First-principles data

- Hf1 N6 Nb3 V2 (P3m1), zirconium dopant on a hafnium site, 1 in every 4 substituted: DFT-r2SCAN density of states within about 0.4 eV of the Fermi level 0.311 states/eV per atom
- Ac2 Mg1 O4 (I4/mmm): DFT-PBEsol mean electron effective mass 0.48 electron masses